* MnSb2F12, ultrathin sheet, uniaxially strained in-plane by -0.75%, normal to a shortest lattice vector: HSE03 ionization potential (IP) 9.83 eV
* SnGeSe2, sheet, +2% biaxial strain in its plane: DFT-HSE06 (remark: doubtful) ionization potential (IP) 5.04 eV
* stannous chloride, ultrathin sheet, cell parameters taken from PbCl2: HSE06@PBE ionization potential (IP) 7.38 eV
* cobalt chloride, ultrathin sheet, uniaxially strained in-plane by +1%, normal to a shortest lattice vector: HSEsol ionization potential (IP) 8.15 eV
* LiBiCl4, ultrathin sheet, -0.75% in-plane biaxial strain: DFT-PBE ionization potential (IP) 7.54 eV
* GaSbTe3, ultrathin sheet: DFT-r2SCAN (remark: doubtful: the k-points may have missed a band edge, or a crossing of bands) ionization potential (IP) 4.87 eV
* InGaTe2, ultrathin sheet: HSE06@PBE (remark: doubtful) ionization potential (IP) 5.75 eV
* Sb4Se3Te3, sheet, -3% biaxial strain in its plane: rSCAN ionization potential (IP) 4.94 eV
* CdAs2SnS6, sheet, on the lattice of CdP2SnS6: DFT-HSE06 ionization potential (IP) 5.99 eV
* WSSe, ultrathin sheet, uniaxial Δa/a_0 = +4% at fixed transverse dimensions, with a the shortest lattice vector: WC ionization potential (IP) 5.36 eV
* MoTe2, sheet: DFT-HSE06 ionization potential (IP) 5.22 eV
* In4Te2SeS, ultrathin sheet: DFT-PBE (remark: doubtful) ionization potential (IP) 5.35 eV